Computed values

Formula  Symmetry  Theory  Remark  Result  measured
orthorhombic Ir<sub>6</sub>Ru<sub>5</sub>Mn  Cmmm  r2SCAN  -  free-carrier plasma frequency 4.22 eV; square root of the mean-square Fermi velocity 3.32 ×10⁵ m/s; figure of merit ρ<sub>0λ</sub> 10.2 ×10⁻¹⁶ Ω m²; minimum plasma energy ħω_p 3.80 eV; largest intraband plasma frequency 4.66 eV; best-axis ρλ 8.72 ×10⁻¹⁶ Ω m²  -
Cu3Nb2O8  P-1  r2SCAN  -  bulk elastic modulus 62 GPa  -
chalcopyrite zinc germanium arsenide  I-42d  r2SCAN  -  B/G ratio 1.59; compressional wave velocity 4.92 km s⁻¹; speed of sound (transverse waves) 2.88 km s⁻¹; average elastic wave velocity v<sub>m</sub> 3.19 km s⁻¹; Debye temperature θ<sub>D</sub> 337 K; κ<sub>ph</sub>,min 0.75 W m⁻¹ K⁻¹  transverse speed of sound = 2.73 km/s, Debye temperature = 263 K (from elastic constants)
tetragonal SCBO (SrCu<sub>2</sub>(BO<sub>3</sub>)<sub>2</sub>)  I-42m  r2SCAN  -  unsigned quadrupole coupling constant (QCC) of Cu 31.7 MHz; frequency of the uppermost Cu NQR line 16.0 MHz; EFG V<sub>zz</sub> (B) 2.59 ×10²¹ V/m²; B-site field-gradient asymmetry parameter 0.03; unsigned quadrupole coupling constant (QCC) of B 2.54 MHz; frequency of the uppermost B NQR line 1.27 MHz  -
KCaF3  Pnma  r2SCAN  -  unsigned quadrupole coupling constant (QCC) of Ca 0.393 MHz; frequency of the uppermost Ca NQR line 0.081 MHz  -
rhombohedral Mn<sub>3</sub>WHf<sub>2</sub>  R-3m  r2SCAN  -  shortest W–Mn distance 2.50 Å; shortest Hf–Mn distance 2.92 Å  -
rhombohedral IrV<sub>3</sub>Zr<sub>2</sub>  R-3m  r2SCAN  metallic, and in good metals electrons carry most of the heat  κ<sub>e</sub> (Wiedemann–Franz, 300 K) 38 W m⁻¹ K⁻¹; B/G ratio 2.49; compressional wave velocity 5.71 km s⁻¹; speed of sound (transverse waves) 2.92 km s⁻¹; average elastic wave velocity v<sub>m</sub> 3.27 km s⁻¹; Debye temperature θ<sub>D</sub> 382 K; κ<sub>ph</sub>,min 0.99 W m⁻¹ K⁻¹  -
rhombohedral ULi<sub>7</sub>S<sub>6</sub>  R3  r2SCAN  -  net magnetic moment μ 0.00 μB per atom  -
TlBeGaCl4  P21/m  HSE06  -  calculated E<sub>g</sub>^dir 3.99 eV; bandgap calculated with spin–orbit coupling (SOC) 3.83 eV; calculated direct gap E<sub>g</sub>,dir with spin-orbit coupling included 3.91 eV  -
monoclinic VMn<sub>3</sub>Mg<sub>2</sub>S<sub>8</sub>  C2/m  HSE06  -  calculated E<sub>g</sub>^dir 0.96 eV  -
wolframite-type ScNbO4  P2/c  r2SCAN  -  EFG V<sub>zz</sub> (Sc) 2.08 ×10²¹ V/m²; Sc-site field-gradient asymmetry parameter 0.84; unsigned quadrupole coupling constant (QCC) of Sc 11.0 MHz; frequency of the uppermost Sc NQR line 2.19 MHz; EFG V<sub>zz</sub> (Nb) 6.89 ×10²¹ V/m²; Nb-site field-gradient asymmetry parameter 0.45  -
vacancy-ordered double perovskite cesium platinum iodide  -  r²SCAN+rVV10  -  stiffness matrix element C<sub>11</sub> 21.4 GPa; stiffness matrix element C<sub>12</sub> 11.1 GPa; stiffness matrix element C<sub>44</sub> 10.7 GPa  -
tetragonal RuMnSr<sub>3</sub>O<sub>7</sub>  I4mm  HSE06  -  magnitude of the largest Mn magnetic moment within atomic spheres 3.07 μB; magnitude of the largest Ru magnetic moment within atomic spheres 1.35 μB; magnitude of the largest O magnetic moment within atomic spheres 0.21 μB  -
D011 nickel trialuminide  -  r2SCAN  -  real part of the relative permittivity at 633 nm -5.8; imaginary part of the dielectric function at 633 nm 28  -
trigonal VMnKCl<sub>6</sub>  P312  r²SCAN+U+rVV10  -  electron occupation of the 3p subshell per chlorine atom 5.6; VBM-referenced center of mass of the occupied Cl 3p partial DOS -2.56 eV  -
cubic Mg<sub>3</sub>Sc  Fm-3m  r2SCAN  -  volume per atom 22.4 Å³/atom  -
tetragonal Al<sub>2</sub>Ir<sub>2</sub>FeTi<sub>2</sub>Mg  P-4m2  r2SCAN  -  ρλ product along the least favorable axis 27.3 ×10⁻¹⁶ Ω m²  -
orthorhombic HfScCuS<sub>4</sub>  Imma  r2SCAN  -  B/G ratio 2.18; compressional wave velocity 5.30 km s⁻¹; speed of sound (transverse waves) 2.83 km s⁻¹; average elastic wave velocity v<sub>m</sub> 3.16 km s⁻¹; Debye temperature θ<sub>D</sub> 346 K; κ<sub>ph</sub>,min 0.83 W m⁻¹ K⁻¹  -
Er2Rh3Ge5  C2/c  r2SCAN  -  Bader volume averaged over Er sites 15.9 Å3; Bader volume averaged over Rh sites 19.1 Å3; Bader volume averaged over Ge sites 17.1 Å3  -
MnPd6Ga2  C2/m  r2SCAN  -  Bader volume averaged over Mn sites 10.6 Å3; Bader volume averaged over Pd sites 16.2 Å3; Bader volume averaged over Ga sites 12.2 Å3  -
cubic ZrHf<sub>3</sub>O  Pm-3m  r2SCAN  -  volume per atom 18.4 Å³/atom  -
inverse spinel cobalt gallate  Imma  r²SCAN+U  -  electron occupation of the 3d subshell per cobalt atom 7.2; VBM-referenced center of mass of the occupied Co 3d partial DOS -2.47 eV; electron occupation of the 4s subshell per gallium atom 0.5; VBM-referenced center of mass of the occupied Ga 4s partial DOS -6.93 eV; electron occupation of the 4p subshell per gallium atom 0.7; VBM-referenced center of mass of the occupied Ga 4p partial DOS -4.91 eV  -
HoPdGa₂  Cmcm  r2SCAN  -  stiffness matrix element C<sub>11</sub> 191 GPa; stiffness matrix element C<sub>12</sub> 68.8 GPa; stiffness matrix element C<sub>13</sub> 97.3 GPa; stiffness matrix element C<sub>22</sub> 191 GPa; stiffness matrix element C<sub>23</sub> 64.2 GPa; stiffness matrix element C<sub>33</sub> 155 GPa  -
tetragonal AlNi<sub>7</sub>Ge<sub>2</sub>  I4/mmm  r2SCAN  -  absorption cross section per unit volume of a small sphere in water from 400 to 700 nm 21 μm²/μm³; absorption cross section per unit volume of a small sphere in water from 700 to 1350 nm 3.9 μm²/μm³  -